Simulation summary

1. Ti2WSi6 (space group C2/m), (001) surface, 9.1 Å film: PBE near-Fermi-level density of states (DOS, window half-width ≈ 0.2 eV) 0.547 states/eV per atom
2. trigonal HfTe2 (space group P-3m1), two-dimensional structure, 2 layers: RPBE near-Fermi-level density of states (DOS, window half-width ≈ 0.2 eV) 0.263 states/eV per atom
3. orthorhombic PtPdSi2 (space group Pmc21), (010) surface plane, 12.0 Å film: PBE near-Fermi-level density of states (DOS, window half-width ≈ 0.2 eV) 0.470 states/eV per atom
4. trigonal Y3Si2I (space group P-3m1), (11-20) surface plane, 8.3 Å film: PBEsol near-Fermi-level density of states (DOS, window half-width ≈ 0.2 eV) 0.522 states/eV per atom